Computed values

AlGaIn2N4 (Cm), ε_[100] = +1%, uniaxial; PET-OMat-S (machine-learned potential); energy difference ΔE with respect to the unstrained lattice 0.831 meV per atom; uniaxial stress σ (positive in tension) 1.962 GPa
NbTi2Zr4N7 (R-3m), +1% equibiaxial strain in (0001); MACE-MPA-0 (machine-learned potential); energy difference ΔE with respect to the unstrained lattice 2.692 meV per atom; mean in-plane stress (negative in compression) 3.809 GPa
rutile vanadium(IV) oxide (P42/mnm), -1.6% equibiaxial strain in (100); SevenNet-0 (machine-learned potential); energy difference ΔE with respect to the unstrained lattice 3.950 meV per atom; mean in-plane stress (negative in compression) -2.606 GPa
C3Si (P-4m2), +1% equibiaxial strain in (001); DFT (PBEsol); energy difference ΔE with respect to the unstrained lattice 2.779 meV per atom; mean in-plane stress (negative in compression) 5.984 GPa
Mo2W3Si10 (Fmmm), ε_[100] = +4.5%, uniaxial; PET-MAD-S 1.6 (machine-learned potential); energy difference ΔE with respect to the unstrained lattice 33.28 meV per atom; uniaxial stress σ (positive in tension) 16.88 GPa
β-tin(IV) nitride (P63/m), +1% equibiaxial strain in (0001); PBEsol+D3; energy difference ΔE with respect to the unstrained lattice 2.167 meV per atom; mean in-plane stress (negative in compression) 2.038 GPa
Zn3Cd3S5Se (Cm), +1% equibiaxial strain in (001); Stillinger-Weber (force field); energy difference ΔE with respect to the unstrained lattice 1.895 meV per atom; mean in-plane stress (negative in compression) 1.335 GPa
chromium mononitride (I4/mmm), +2.4% biaxial strain in (100), no Poisson relaxation; MACE-MPA-0 (machine-learned potential); energy difference ΔE with respect to the unstrained lattice 7.561 meV per atom; mean in-plane stress (negative in compression) 5.304 GPa
Bi3SbSe3Te3 (Cm), +3% biaxial strain in (001), no Poisson relaxation; MACE-MPA-0 (machine-learned potential); energy difference ΔE with respect to the unstrained lattice 7.302 meV per atom; mean in-plane stress (negative in compression) 0.998 GPa
Al10WNb (P312), -0.75% equibiaxial strain in (0001); MACE-MPA-0 (machine-learned potential); energy difference ΔE with respect to the unstrained lattice 1.532 meV per atom; mean in-plane stress (negative in compression) -2.175 GPa
orthorhombic germanium monoselenide, -3% biaxial strain in (100), no Poisson relaxation; rev-vdW-DF2; energy difference ΔE with respect to the unstrained lattice 15.25 meV per atom; mean in-plane stress (negative in compression) -3.650 GPa
PHF2 (P212121), -0.75% equibiaxial strain in (001); rev-vdW-DF2; energy difference ΔE with respect to the unstrained lattice 0.131 meV per atom; mean in-plane stress (negative in compression) -0.170 GPa